DFT results

bare β-Ga2O3(010), reacted H2O2 (split into O2 (on Ga) and 2 × H (on O)), coverage 0.73 per nm²; r2SCAN on r2SCAN+rVV10 geometries (remark: the surface is metastable, as it has a lower form; other products may be lower); change in the vacuum energy level from the adsorbate-free to the adsorbate-covered surface: 0.14 eV
rhombohedral BaO3Ti (R3m, #160), Ag_{Ti}; HSE06 hybrid DFT (remark: a further charge may be stable); max. stable charge state q: 1 e; lowest stable charge state q: -3 e
amorphous SiOₓ with x = 1.75 (modelled as Si40O70), reaction Si-O + HCl → Si-Cl + H-O of one molecule with one Si-O bond, at one 1.63 Å bond picked as typical, with the attacked Si bonded to 4 O, and the leaving O to 2 Si at an angle of 137° to the bond, before the molecule comes; r2SCAN+rVV10 (remark: the glass is a bond-switching model); Bader charge on Si at the site of attack: 3.26 e; net atomic charge of the leaving O from Bader analysis: -1.63 e
H-decorated P_Si near the (001) Si–HfSiO4 interface, in the silicon, 3.2 Å away from interface 1 with HfSiO4, top (001) face; HSE06 hybrid DFT (remark: one site in one model; its depth differs with its charge; this method missed its lab check); thermodynamic charge-state transition energy (+2/0) from the top of the silicon valence band: 0.64 eV